Te4S5 [P1] was studied in GGA-PBEsol, where its heat of formation equals 0.0 eV per atom.

Within r2SCAN+rVV10, ordered SnSSe₀.₅Te₀.₅ [P3m1] is found to have a density of states within about 0.4 eV of the Fermi energy of 0.220 states/eV per atom.